We ran harmonic transition-state theory on rev-vdW-DF2 on SiI3N(CH3)2* → SiI2N(CH3)2* + I* on Si-terminated HfSi(210) (b < c < a) (remark: this method missed its lab check on barriers; an adsorbate has partly split; it probably has a faster way to split; further bonds break past the saddle) and found that its log10(k1/s⁻¹), forward step, T = 200 °C is 11.3, its log10(k1/s⁻¹), forward step, T = 300 °C is 11.6 and its log10(k1/s⁻¹), forward step, T = 400 °C is 11.8. When an extra In atom in amorphous La2O3 (Fermi level at mid-gap) is calculated with r2SCAN+rVV10 on r2SCAN geometries (remark: not checked against measurements; a learned potential made the glass), the energetically favoured charge state is 1 e.